Simulation summary

## Ni3Sb(PO4)4 (space group Pm)
r2SCAN+U results
formation energy: -1.94 eV per atom

## Nd3Rh4Sn13 (space group Pm-3n)
r²SCAN results
states at Fermi level with spin-orbit coupling: 0.31 per eV per atom

## Cu2BeSiTe4 (space group I-42m)
HSE results
calculated least direct gap: 1.07 eV
calculated band gap with spin-orbit coupling: 0.60 eV
calculated least direct gap with spin-orbit coupling: 0.83 eV

## Cs2KGdBr6 (space group Fm-3m)
r2SCAN+rVV10 results
mean Bader charge (Cs): 0.89 e
mean Bader charge (K): 0.82 e
mean Bader charge (Gd): 2.00 e
mean Bader charge (Br): -0.77 e